{"formula": "Li4NH", "sg": "#88", "xc": "DFT (PBE)", "E_form [eV atom⁻¹]": -0.41}
{"formula": "GaAlAsP3", "sg": "#156", "xc": "DFT (r2SCAN)", "E_form [eV atom⁻¹]": -0.20}
{"formula": "Sn4SSe2Te", "sg": "#25", "xc": "DFT (PBE)", "remark": "doubtful: it includes the strain energy of another functional's geometry", "E_form [eV atom⁻¹]": -0.35}
{"formula": "LaInNi2O6", "sg": "#146", "xc": "DFT (r2SCAN)", "remark": "doubtful: it includes the strain energy of another functional's geometry", "E_form [eV atom⁻¹]": -1.93}